First-principles data

gaseous [AlF3]2, name: aluminium trifluoride dimer | binary-encounter-Bethe (BEB) theory on G0W0 levels//ωB97X-D3(BJ) (remark: not checked against measurements) | total cross section for ionization by electron impact at 500 eV: 6.41 Å² | total cross section for ionization by electron impact at 1000 eV: 4.09 Å²